We ran PET-MAD-S 1.6 (machine-learned potential) on SnGe<sub>5</sub>N<sub>8</sub> (F-43m) and found that its Vickers hardness (empirical estimate) is 21.31 GPa, its longitudinal speed of sound in a polycrystal is 7.795 km/s, its transverse speed of sound in a polycrystal is 4.574 km/s and its elastic Debye temperature is 690.7 K.

We ran PBEsol on GaB<sub>4</sub>As<sub>2</sub>P<sub>2</sub>Sb (P1) and found that its Vickers hardness (empirical estimate) is 15.39 GPa, its longitudinal speed of sound in a polycrystal is 7.247 km/s, its transverse speed of sound in a polycrystal is 4.536 km/s and its elastic Debye temperature is 603.6 K.

When Ga<sub>4</sub>AsPSb<sub>2</sub> (I-4) is calculated with HSE12, the Vickers hardness (empirical estimate) is 6.660 GPa, the longitudinal speed of sound in a polycrystal is 4.905 km/s, the transverse speed of sound in a polycrystal is 2.898 km/s and the elastic Debye temperature is 327.6 K.

When Sn<sub>4</sub>Ge<sub>2</sub>Si<sub>3</sub>C<sub>3</sub> (Cm) is calculated with PBEsol, the Vickers hardness (empirical estimate) is 6.381 GPa, the longitudinal speed of sound in a polycrystal is 5.191 km/s, the transverse speed of sound in a polycrystal is 2.827 km/s and the elastic Debye temperature is 349.5 K.

When Al<sub>3</sub>GaAs<sub>2</sub>PSb (Cm) is calculated with PBEsol, the Vickers hardness (empirical estimate) is 5.761 GPa, the longitudinal speed of sound in a polycrystal is 5.480 km/s, the transverse speed of sound in a polycrystal is 3.094 km/s and the elastic Debye temperature is 357.2 K.

When Ga4As2PSb (I-4) is calculated with PBEsol, the Vickers hardness (empirical estimate) is 6.262 GPa, the longitudinal speed of sound in a polycrystal is 4.866 km/s, the transverse speed of sound in a polycrystal is 2.831 km/s and the elastic Debye temperature is 327.3 K.

We ran HSE06 on SnCSi<sub>6</sub> (Pmm2) and found that its Vickers hardness (empirical estimate) is 9.930 GPa, its longitudinal speed of sound in a polycrystal is 7.404 km/s, its transverse speed of sound in a polycrystal is 4.416 km/s and its elastic Debye temperature is 551.0 K.

When Al<sub>2</sub>B<sub>4</sub>As<sub>3</sub>PSb<sub>2</sub> (Cm) is calculated with PBEsol, the Vickers hardness (empirical estimate) is 10.46 GPa, the longitudinal speed of sound in a polycrystal is 6.394 km/s, the transverse speed of sound in a polycrystal is 3.852 km/s and the elastic Debye temperature is 486.8 K.